First-principles data

compound	system	theory	remark	result
am-SiO2 with a surface OH concentration of 4.1 per nm²	surface O atom (bonded to Si, and to Si of the adsorbate; 0.4 Å below the adsorbate-free surface's top heavy atom) beside the adsorbed product of the step O-SiMe(OMe)2* + H2O → O-SiMe(OH)(OMe)* + MeOH (earlier: SiMe(OMe)3 binds at O-H and loses OMe as MeOH), coverage = 0.69/nm2	PBEsol ΔSCF on r2SCAN+rVV10 geometries	its lab check passed, but had no case like this; one small patch, and a learned potential made the glass; the surface is metastable, as it has a lower form; the product may have lower forms	O 1s binding energy (referenced to the vacuum level of the adsorbate-free surface, calibrated to one measured line) 537.94 eV; O 1s BE shift from the substrate signal -0.22 eV
am-HfO2 with a surface OH concentration of 6.7 per nm²	surface O atom (bonded to 2 Hf, and to Hf of the adsorbate; 1.5 Å below the adsorbate-free surface's top heavy atom) beside the adsorbed product of the step O-H* + O-Hf(C5H5)(NMe2)2* → (O)2Hf(C5H5)(NMe2)* + HNMe2 (earlier: HfCp(NMe2)3 binds at O-H and loses NMe2 as HNMe2), coverage = 0.84/nm2	PBEsol ΔSCF on r2SCAN+rVV10 geometries	its lab check passed, but had no case like this; one small patch, and a learned potential made the glass; the product may have lower forms	O 1s binding energy (referenced to the vacuum level of the adsorbate-free surface, calibrated to one measured line) 534.71 eV; O 1s BE shift from the substrate signal 0.20 eV
clean anatase-TiO2(101) slab	O atom (in C3H7O; bonded to C, and to Ti of the surface) of the adsorbed product of the step Ti(OiPr)4 → Ti(OiPr)3* + OiPr*, coverage = 0.86/nm2	r2SCAN ΔSCF on r2SCAN+rVV10 geometries	its lab check passed, but had no case like this; the product may have lower forms	O 1s binding energy (referenced to the vacuum level of the adsorbate-free surface, calibrated to one measured line) 536.35 eV; O 1s BE shift from the substrate signal 0.77 eV; initial-state contribution to the O 1s core-level shift relative to the substrate peak 0.22 eV; core-hole screening contribution to the O 1s BE shift relative to the substrate signal 0.55 eV
(0001)-oriented wurtzite-phase ZnO, surface-hydroxylated to 5.6 bridging OH groups/nm²	surface O atom (bonded to H and 2 Zn; accepting an H bond from O; 0.2 Å above the adsorbate-free surface's top heavy atom) beside the adsorbed product of the step O-H* + InEt3 → O-InEt2* + C2H6, coverage = 0.92/nm2	HSE06 ΔSCF on r2SCAN+rVV10 geometries	its lab check passed, but had no case like this; the slab has an unscreened polarization field; the slab's own field lowers the top's lines by roughly 0.2 eV against the substrate's; the product may have lower forms	O 1s binding energy (referenced to the vacuum level of the adsorbate-free surface, calibrated to one measured line) 534.40 eV; O 1s BE shift from the substrate signal 1.28 eV
hydroxylated m-ZrO2(-111) slab with 4.5 bridge-bonded OH per nm² of surface	surface O atom (bonded to Zr, and to Zr of the adsorbate; 0.6 Å above the adsorbate-free surface's top heavy atom) beside the adsorbed product of the step (O)2Zr(NEtMe)2* + H2O → (O)2Zr(NEtMe)(OH)* + HNEtMe (earlier: Zr(NEtMe)4 binds at O-H and loses NEtMe as HNEtMe, then the grafted group loses NEtMe as HNEtMe to another O-H), coverage = 0.75/nm2	PBEsol ΔSCF on r2SCAN+rVV10 geometries	its lab check passed, but had no case like this; the product may have lower forms	O 1s binding energy (referenced to the vacuum level of the adsorbate-free surface, calibrated to one measured line) 533.96 eV; O 1s BE shift from the substrate signal -0.87 eV